Simulation summary

Compound; Symmetry; Case; Functional; Remark; E_ZPL (hole capture, initial charge 0) [eV]; Relaxation energy for hole capture in charge state 0 [eV]; Average phonon energy ⟨ħω⟩ for hole trapping at a defect of charge 0 [meV]; Lower bound on the electron–phonon coupling strength (Huang–Rhys S) for hole capture at defect charge 0; Classical barrier for nonradiative hole capture in charge state 0 [eV]; PL band maximum ħω_max for radiative capture of a VBM hole in charge state 0 [eV]
tetragonal barium titanate; #99; Sb dopant on a Ti site (Sb(Ti)); DD-RSH-CAM; "the perfect host is probably unstable at 0 K; this method missed its lab check on levels"; 3.39; 1.05; 83; 12.7; 1.29; 2.33